First-principles data

- Fe10Si(100) (C2/m, monoclinic), d_slab = 14.9 Å: MACE-MPA-0 (machine-learned potential) surface energy 2.77 J/m²
- Ga3Al5P2As6 (R3m), neutral H interstitial, 48-atom cell, from the pure elements: HSE (remark: doubtful: it includes the strain energy of another functional's geometry) formation energy 2.01 eV
- GaNi3Pt4(100) (I4/mmm, tetragonal), d_slab = 3.8 Å: GGA-PBEsol density of states within about 0.2 eV of the Fermi level 1.312 states/eV per atom, spin polarisation near the Fermi level -58.09 %, largest spin moment on one atom 0.845 μB
- AlBaMgPd(11-20) (R3m, rhombohedral), d_slab = 11.2 Å: GGA-PBEsol surface energy 0.79 J/m²
- CIn2NV4 (P-3m1, trigonal), P_C, substitution level 1/4: SOGGA density of states within about 0.4 eV of the Fermi level 0.798 states/eV per atom
- AlFe5V2 (C222, orthorhombic): MACE-MPA-0 (machine-learned potential) volume 11.8 Å³ per atom
- Cd2GeSe4(101) (I-42m, tetragonal), d_slab = 10.5 Å: r²SCAN calculated smallest direct gap 2.197 eV
- MoNbSe3Te (P-3m1, trigonal), S_Se (site 3 of 3), substitution level 1/18: rVV10 substitution energy -0.41 eV